Simulation summary

LaYZr2O7 (Imma) by r²SCAN -> electron effective mass m* 0.82 m₀
Sb2Se3 (Pnma), sheet, 2 layers by DFT-LDA -> electron effective mass m* 0.19 m₀
InGa2Al3N6 (Cm) by SCAN -> electron effective mass m* 0.22 m₀
As3N5 (Imm2) by GLLB-SC -> electron effective mass m* 0.25 m₀
In6Al5GaP10As2 (P1) by DFT-LDA -> electron effective mass m* 0.10 m₀
MgZnGa4O8 (F-43m) by GGA-PBE -> electron effective mass m* 0.25 m₀
NaAgAu2F8 (I422) by DFT-LDA -> electron effective mass m* 1.80 m₀
HfSiO4 (Fmmm) by GGA-PBEsol -> electron effective mass m* 0.78 m₀